{"compound": "Na₂CdPaSe₄", "space_group": "P2/m", "method": "r2SCAN+rVV10", "electron density of states mass [m_e]": 8.1, "effective density of conduction states at 300 K [per cm³]": 5.7e+20, "distance to the next conduction band of its spin [eV]": 0.09, "hole density of states mass [m_e]": 18, "effective density of valence states at 300 K [per cm³]": 1.9e+21, "distance to the next valence band of its spin [eV]": 0.08}
{"compound": "Na3Ga(PO4)2", "space_group": "P-1", "method": "r²SCAN", "electron density of states mass [m_e]": 0.52, "effective density of conduction states at 300 K [per cm³]": 9.4e+18, "distance to the next conduction band [eV]": 1.49, "hole density of states mass [m_e]": 20, "effective density of valence states at 300 K [per cm³]": 2.2e+21, "distance to the next valence band [eV]": 0.00}
{"compound": "Na6VH8", "space_group": "Fm-3m", "method": "r²SCAN", "electron density of states mass [m_e]": 0.96, "effective density of conduction states at 300 K [per cm³]": 2.4e+19, "distance to the next conduction band of its spin [eV]": 0.17, "hole mass [m_e]": 15, "hole density of states mass [m_e]": 24, "effective density of valence states at 300 K [per cm³]": 2.9e+21}
{"compound": "LiGeBS₄", "space_group": "I4̄", "method": "r²SCAN", "electron density of states mass [m_e]": 1.5, "effective density of conduction states at 300 K [per cm³]": 4.6e+19, "distance to the next conduction band [eV]": 0.80, "hole mass [m_e]": 0.97, "hole density of states mass [m_e]": 0.97, "effective density of valence states at 300 K [per cm³]": 2.4e+19}
{"compound": "Rb₂VAs₂", "space_group": "Ibam", "method": "r2SCAN+rVV10", "electron density of states mass [m_e]": 1.1, "effective density of conduction states at 300 K [per cm³]": 2.9e+19, "distance to the next conduction band of its spin [eV]": 0.72, "hole mass [m_e]": 0.31, "hole density of states mass [m_e]": 2.5, "effective density of valence states at 300 K [per cm³]": 1e+20}
{"compound": "Ba₃La₂UAs₆", "space_group": "C2/m", "method": "r2SCAN+rVV10", "electron density of states mass [m_e]": 12, "effective density of conduction states at 300 K [per cm³]": 1.1e+21, "distance to the next conduction band [eV]": 0.13, "hole mass [m_e]": 1.3, "hole density of states mass [m_e]": 2.7, "effective density of valence states at 300 K [per cm³]": 1.1e+20}
{"compound": "Tl₂Mg₃Br₈", "space_group": "C2/m", "method": "r2SCAN+rVV10", "electron density of states mass [m_e]": 3.2, "effective density of conduction states at 300 K [per cm³]": 1.4e+20, "distance to the next conduction band [eV]": 0.09, "hole mass [m_e]": 1.0, "hole density of states mass [m_e]": 1.9, "effective density of valence states at 300 K [per cm³]": 6.5e+19}
{"compound": "PdPBr3", "space_group": "C2/m", "method": "r2SCAN+rVV10", "electron density of states mass [m_e]": 4.8, "effective density of conduction states at 300 K [per cm³]": 2.6e+20, "distance to the next conduction band [eV]": 1.10, "hole mass [m_e]": 2.2, "hole density of states mass [m_e]": 2.6, "effective density of valence states at 300 K [per cm³]": 1.1e+20}
{"compound": "AlPSe₃S", "space_group": "P1", "method": "r2SCAN+rVV10", "electron density of states mass [m_e]": 0.66, "effective density of conduction states at 300 K [per cm³]": 1.3e+19, "distance to the next conduction band [eV]": 1.45, "hole mass [m_e]": 1.0, "hole density of states mass [m_e]": 1.2, "effective density of valence states at 300 K [per cm³]": 3.4e+19}
{"compound": "NiHfF₆", "space_group": "R3̄", "method": "r2SCAN+U", "electron density of states mass [m_e]": 37, "effective density of conduction states at 300 K [per cm³]": 5.6e+21, "distance to the next conduction band of its spin [eV]": 0.01, "hole mass [m_e]": 19, "hole density of states mass [m_e]": 23, "effective density of valence states at 300 K [per cm³]": 2.7e+21}
{"compound": "Na₂SrThS₄", "space_group": "P2/m", "method": "r2SCAN+rVV10", "electron density of states mass [m_e]": 1.0, "effective density of conduction states at 300 K [per cm³]": 2.5e+19, "distance to the next conduction band [eV]": 0.88, "hole mass [m_e]": 1.9, "hole density of states mass [m_e]": 5.7, "effective density of valence states at 300 K [per cm³]": 3.4e+20}
{"compound": "protactinium tetrafluoride", "space_group": "P4̄2₁c", "method": "r²SCAN", "electron density of states mass [m_e]": 14, "effective density of conduction states at 300 K [per cm³]": 1.3e+21, "distance to the next conduction band of its spin [eV]": 0.00, "distance to the conduction bottom of the other spin [eV]": 0.66, "hole mass [m_e]": 4.9, "hole density of states mass [m_e]": 2.8}